Simulation summary

free-standing (101) slab of polar orthorhombic (Pca21) HfO$_2$ with 8 cation layers, P along c, 1 F⁻ added to the P+ surface and 1 H⁺ to the P− surface per 36 Å² / r2SCAN+rVV10 (remark: not checked against measurements) / ⟨q$_{Bader}$⟩ of cations in cation layer 1 (numbered from the surface that P points to): 2.61 e / ⟨q$_{Bader}$⟩ of cations in cation layer 2 (numbered from the surface that P points to): 2.66 e / ⟨q$_{Bader}$⟩ of cations in cation layer 3 (numbered from the surface that P points to): 2.67 e / ⟨q$_{Bader}$⟩ of cations in cation layer 4 (numbered from the surface that P points to): 2.66 e / ⟨q$_{Bader}$⟩ of cations in cation layer 5 (numbered from the surface that P points to): 2.66 e / ⟨q$_{Bader}$⟩ of cations in cation layer 6 (numbered from the surface that P points to): 2.66 e
a free-standing (001) film of 2 cation layers cut from tetragonal (P42/nmc) ZrO2, indexed on a 3.6 × 3.6 × 5.2 Å cell, in-plane lattice relaxed, with areas as cut, bare / r2SCAN+rVV10 (remark: not checked against measurements) / mean QTAIM charge of the cations in cation plane 1 from the surface (top and bottom averaged): 2.61 e